DFT results

With HSE06 with spin–orbit coupling, we obtain for K2PdSe2 (space group Immm) an undoped Seebeck coefficient at 900 K in the density-of-states scattering model of -305 uV/K.

With r²SCAN with spin–orbit coupling, we obtain for BaPd2S4 (space group P21/m) (remark: The undoped crystal's own electrons and holes change the coefficient by 10 μV/K or more up to 10¹⁸ per cm³ at 900 K, and the second set's often at heavier doping and lower temperature too. Those values hang on the gap, and on giving electrons and holes the same relaxation time. r2SCAN usually makes a gap too narrow. HSE06 gives these bands a gap of 1.78 eV) an undoped Seebeck coefficient at 600 K in the density-of-states scattering model of -860 uV/K and an undoped Seebeck coefficient at 900 K in the density-of-states scattering model of -586 uV/K.

Calculations on CdGeAsP (space group I212121) with HSE06 with spin–orbit coupling yield an undoped Seebeck coefficient at 600 K in the density-of-states scattering model of -897 uV/K and an undoped Seebeck coefficient at 900 K in the density-of-states scattering model of -596 uV/K.

Calculations on Bi3ScSe6 (space group P21/m, No. 11) with r²SCAN with spin–orbit coupling (remark: The undoped crystal's own electrons and holes change the coefficient by 10 μV/K or more up to 10¹⁹ per cm³ at 600 K and up to 10²⁰ at 900 K, and the second set's often at heavier doping and lower temperature too. Those values, of which some even have their sign reversed, hang on the gap, and on giving electrons and holes the same relaxation time. r2SCAN usually makes a gap too narrow. HSE06 gives these bands a gap of 0.56 eV) yield an undoped Seebeck coefficient at room temperature in the density-of-states scattering model of -346 uV/K, an undoped Seebeck coefficient at 600 K in the density-of-states scattering model of -168 uV/K and an undoped Seebeck coefficient at 900 K in the density-of-states scattering model of -129 uV/K.